Simulation summary

ordered Zn$_{0.125}$Hg$_{0.875}$Se$_{0.25}$Te$_{0.5}$S$_{0.25}$ (space group P1)
functional: Stillinger-Weber (force field)
atomic volume: 29.1 Å^3/atom

GaAg$_2$ (space group P$\bar{6}$2m)
functional: r²SCAN+rVV10
atomic volume: 16.5 Å^3/atom

CdK$_2$Cs$_2$As$_2$ (space group R$\bar{3}$m)
functional: WC
atomic volume: 41.9 Å^3/atom

VWO$_4$ (space group Pmn2$_1$)
functional: DFT-r2SCAN
atomic volume: 10.6 Å^3/atom